Computed values

At the r2SCAN level, Ti diffusion along the Σ5 (001) twist grain boundary in fcc Ir (remark: this method missed its lab check) shows a segregation energy relative to the most stable site in bulk Ir (negative = favourable) of -0.18 eV.